Computed values

DD-RSH-CAM run on α-calcium fluoride, As(Ca) defect (remark: this charge state isn't settled) finished: minimum As–Ca interatomic distance in charge state -4 = 2.77 Å, displacement of As from the lattice site in charge state -4 = 1.23 Å, minimum As–Ca interatomic distance in charge state -5 = 2.90 Å, displacement of As from the lattice site in charge state -5 = 1.15 Å